Computed values

* the first transition state in the aqueous cleavage of the Si-O bond of Si(CH3)2(OH)-OSi(OH)3 (a cluster model of a low-k organosilicate) by OH⁻ with N(CH3)4⁺, 3 further explicit waters, etchant at 1 mol/L, its parts already together, associative path; at this point: Si-O forms and H transfer: B3LYP-D4/C-PCM interatomic distance r(Si-O) for the bond to the departing group 1.677 Å, imaginary frequency magnitude 148 cm⁻¹, internuclear distance of the nascent Si–O bond 2.296 Å, attack angle relative to the bond to the leaving group 81 °
* the second intermediate in the aqueous cleavage of the Si-O bond of SiF3-OTi(OH)3 (a cluster model of a silicate of Ti) by acid hydrolysis with H3O⁺, 3 further explicit waters, etchant at 1 mol/L, associative path; at this point: adduct: B3LYP-D4/C-PCM interatomic distance r(Si-O) for the bond to the departing group 1.679 Å
* TS-4 in the F⁻ etching of SiO₂ in water, modelled as Si-O bond cleavage in the Si(OSiH₃)F₂-OSiH₃ cluster, 6 further explicit waters, etchant at 1 mol/L, associative path; at this point: H transfer: B3LYP-D4/C-PCM interatomic distance r(Si-O) for the bond to the departing group 1.857 Å, imaginary frequency magnitude 572 cm⁻¹
* the first transition state in the aqueous cleavage of the Si-O bond of Si(OSiH3)F2-OSiH3 (a cluster model of SiO2) by acid hydrolysis with H3O⁺, 4 further explicit waters, etchant at 1 mol/L, associative path; at this point: Si-O forms: B3LYP-D4/C-PCM interatomic distance r(Si-O) for the bond to the departing group 1.632 Å, imaginary frequency magnitude 166 cm⁻¹, internuclear distance of the nascent Si–O bond 2.275 Å, attack angle relative to the bond to the leaving group 81 °
* second transition state in the aqueous cleavage of the Si-O bond of Si(OH)2-O in the ring Si(OH)2O(SiH2O) (a cluster model of strained SiO2) by H2F3⁻, 3 further explicit waters, etchant at 1 mol/L, associative path; at this point: Si-O breaks and H transfer: B3LYP-D4/C-PCM interatomic distance r(Si-O) for the bond to the departing group 2.006 Å, imaginary frequency magnitude 391 cm⁻¹
* second intermediate in the aqueous cleavage of the Si-O bond of Si(OH)3-OH by water, 6 further explicit waters, in pure water, associative path; at this point: adduct: B3LYP-D4/C-PCM interatomic distance r(Si-O) for the bond to the departing group 2.065 Å
* second transition state in the aqueous cleavage of the Si-O bond of SiH(OSiH3)2-OSiH3 (a cluster model of hydrogen silsesquioxane) by HF2⁻, 3 further explicit waters, etchant at 1 mol/L, associative path; at this point: 2 H transfers: B3LYP-D4/C-PCM interatomic distance r(Si-O) for the bond to the departing group 1.671 Å, imaginary frequency magnitude 484 cm⁻¹
* first transition state in the aqueous cleavage of the Si-O bond of Si(OH)2-O in the ring Si(OH)2O(SiH2O) (a cluster model of strained SiO2) by H3PO4 with H3O⁺, 3 further explicit waters, etchant at 1 mol/L, its parts already together, associative path; at this point: Si-O forms: B3LYP-D4/C-PCM interatomic distance r(Si-O) for the bond to the departing group 1.687 Å, imaginary frequency magnitude 66 cm⁻¹, internuclear distance of the nascent Si–O bond 2.517 Å, attack angle relative to the bond to the leaving group 81 °